Calculated properties

formula & space group & case & functional & surface energy per unit area [J m-2] \\
\hline
Hf$_{7}$N & P6$_{3}$/mmc & (0001)-oriented surface & DFT (PBEsol) & 1.92 \\
Y$_{2}$NiRhBi$_{2}$ & P$\bar{4}$m2 & (1 1 2)-oriented surface, NSP calculation & r2SCAN meta-GGA & 1.11 \\
Mg$_{9}$In$_{14}$GeS$_{32}$ & Cmm2 & (0 0 1)-oriented surface & r2SCAN meta-GGA & 0.52 \\
LuGaO$_{3}$ & P6$_{3}$cm & (21$\bar{3}$0)-oriented surface & r2SCAN meta-GGA & 1.17 \\